Computed values

We ran HSE03 on B1 KF and found that its computed band-gap energy is 7.68 eV. When it is measured, the band gap is 10.9 eV (rocksalt, 80 K, direct, Γ15(3/2)-Γ1 interband threshold, optical absorption).